DFT results

Compound & Case & Method & Remark & Core-level Ga 2p3/2 binding energy (from the vacuum level of the adsorbate-free surface, calibrated to one measured line) [eV] \\
\hline
non-crystalline InGaZnO4 carrying 6.9 OH per nm² of surface & surface Ga atom (bonded to 5 O; 2.1 Å below the adsorbate-free surface's top heavy atom) beside intact adsorbed InCl3, coverage 0.86 × 10¹⁴ cm⁻² & r2SCAN ΔSCF on r2SCAN+rVV10 geometries & its lab check passed, but had no case like this; one small patch, and a learned potential made the glass; the surface is metastable, as it has a lower form; partly dissociated, with a bond stretched by over 18%; its calibration, in a metal, may not carry over; a bond of the surface opens & 1121.86 \\